Within linear response in r2SCAN, Hf2CN (R-3m) is found to have an electron-phonon coupling λ of 0.46.